DFT results

SiO$_2$-covered Si(001) (model #4), Si atom (bonded to 4 O at 1.53 to 1.69 Å; 1.5 Å from the defect's centre; 8.0 Å into the amorphous SiO2 from the interface) at an O dangling bond (backed by one Si) (charge -1; 7.5 Å into the amorphous SiO2 from the interface) in a stack / PBEsol ΔSCF on HSE06 geometries (remark: atoms' shifts narrowly missed their lab check; one small model of the interface; the frozen core made Si's shifts 12% too large in test molecules; includes this model's interface dipole) / core-level Si 2p binding-energy shift (relative to the mean line inside the Si without the defect): 0.78 eV / initial-state part of the Si 2p shift (relative to the mean line inside the Si without the defect): -1.62 eV / final-state (screening) part of the Si 2p shift (relative to the mean line inside the Si without the defect): 2.40 eV
Si3N4 on GaN(1-100), Si atom (bonded to 4 N at 1.69 to 1.77 Å; 5.4 Å into the amorphous Si3N4 from the interface) in a stack / HSE06 ΔSCF (remark: atoms' shifts narrowly missed their lab check; one small model of the interface; the frozen core made Si's shifts 12% too large in test molecules) / core-level Si 2p binding-energy shift (relative to the mean line inside the amorphous Si3N4): 0.04 eV